| Crystal | Symmetry | Theory | Remark | Magnetization M [μB/atom] |
|---|---|---|---|---|
| Li3NdC | P4mm | r2SCAN+rVV10 | 4f moments left out | 0.00 |